Calculated properties

DFT (r2SCAN) run on (011) Ba2ZnS3 surface [Pnma, orthorhombic] finished: surface energy = 0.58 J/m2